Calculated properties

At the HSE06+D3 level, InGa3Tl4Se8 in P3m1 (on the lattice of InGa3Al4Se8) shows a calculated smallest direct gap of 0.952 eV.

According to DSH, monoclinic YLuH2O2S2 in No. 6 (+1.2% biaxial strain in the (001) plane) has a calculated smallest direct gap of 5.005 eV and a median energy of the optical transitions of 8.932 eV.

According to evGW0@r²SCAN, InGeS3 in C2/m has a calculated smallest direct gap of 2.365 eV.

According to DD-r²SCANH, triclinic IBr3 in No. 2 (at 1 GPa) has a calculated smallest direct gap of 2.293 eV.